Simulation summary

Calculations on the reaction Si-CH3 + NH3 → Si-NH2 + CH4 of one molecule with one Si-CH3 bond in hydrogenated a-SiCN containing 39 atom % H (Si36N22C28H54 supercell) (at one 1.87 Å bond picked as typical, with the attacked Si bonded to 1 N and 3 C, and the leaving C to 3 H and 1 Si at angles of 105°, 113° and 116° to the bond) with transition-state theory on r2SCAN+rVV10 (remark: not checked against measurements; the glass is a bond-switching model; no tunnelling or back reaction) yield a log10 of the prefactor in s⁻¹ (including the zero-point term, 900 °C) of 14.3.
With transition-state theory on r2SCAN+rVV10, we obtain for the reaction Si-C + HF → Si-F + H-C of one molecule with one Si-C bond in amorphous silicon oxycarbide with 9% C and no H (modelled as Si42C10O64) (at one 1.98 Å bond picked for a low product, with the attacked Si bonded to 3 O and 1 C, and the leaving C to 4 Si at angles of 108°, 108° and 120° to the bond) (remark: not checked against measurements; the glass is a bond-switching model; no tunnelling or back reaction) a log10 of the prefactor in s⁻¹ (including the zero-point term, 900 °C) of 12.4.
Calculations on the reaction B-C + H2 → B-H + H-C of one molecule with one B-C bond in SiBCN glass (H atomic fraction 8%, model stoichiometry Si28B24N54C8H10) (at one 1.42 Å bond picked for a low product, with the attacked B bonded to 1 N and 1 C, and the leaving C to 1 B and 2 Si at angles of 117° and 125° to the bond) with transition-state theory on r2SCAN+rVV10 (remark: not checked against measurements; the glass is a bond-switching model; other bonds change too; the attacked bond doesn't fully break; no tunnelling or back reaction) yield a log10 of the prefactor in s⁻¹ (including the zero-point term, 25 °C) of 10.3, a log10 of the prefactor in s⁻¹ (including the zero-point term, 400 °C) of 10.2 and a log10 of the prefactor in s⁻¹ (including the zero-point term, 900 °C) of 10.1.
Calculations on the reaction Si-O + H2 → Si-H + H-O of one molecule with one Si-O bond in glassy SiO2 (at one 1.63 Å bond picked as typical, with the attacked Si bonded to 4 O, and the leaving O to 2 Si at an angle of 142° to the bond) with transition-state theory on r2SCAN+rVV10 (remark: not checked against measurements; a learned potential made the glass; no tunnelling or back reaction) yield a log10 of the prefactor in s⁻¹ (including the zero-point term, 900 °C) of 9.1.